crystal & space group & system & method & remark & ΔE$_{sub}$ [eV] \\
\hline
CrRhAs & P31m & V substituting for Cr, 1 in 9 & GGA-PBEsol & not the ground state; doubtful & -1.0 \\